Formula, System, Functional, Remark, Result
bare Mo(110), "one impact of a neutral 25 eV Ar atom, incident along the normal, aimed at a point 0.1 Å from the highest Mo atom, on a line that passes 0.10 Å from Mo at the top and 1.47 Å from Mo 2.1 Å below the top, slab at 0 K", r²SCAN molecular dynamics, "not checked against measurements; one trajectory, not a mean", number of target bonds broken and not re-formed 0.00
a-InGaO (In:Ga = 1:2), "In atom (with a share of the trapped electrons; neighbours O at 2.13 and 2.17 Å; nearest metal Ga at 2.98 Å; 1.79 Å from the defect) at an O vacancy (charge 0; the missing O was bonded to 2 In and 2 Ga; nearest metals In at 1.8 Å, Ga at 2.1 Å, Ga at 2.1 Å, In at 2.6 Å and Ga at 3.3 Å)", LAK ΔSCF on r²SCAN geometries, not checked against measurements; a learned potential made the glass, ΔBE(In 3d) relative to the In mean in the defect-free film -0.31 eV
α-alumina, "Be substituting for Al (Be(Al)), charge 0, spin 1/2, about C1 symmetry, nucleus: Al with 6 O at 1.85 to 1.96 Å, 1.9 Å from the atom with the most spin", PBEsol on HSE06 geometries, the isotropic part lacks core polarization, isotropic hyperfine parameter a for ²⁷Al -14.5 MHz; ²⁷Al anisotropic hyperfine constant b (A∥ = a + 2b) 0.72 MHz
the product complex of the gas-phase protolysis W((CH3)3CN)2(N(CH3)2)2 + CH3OH → W((CH3)3CN)2(N(CH3)2)(CH3O) + HN(CH3)2, singlet, ωB97X-D3(BJ), -, S − S(separated reactants) at 298 K and 1 bar -187.3 J/(mol K); sum of Hirshfeld charges on the atoms of the first reactant 0.09 e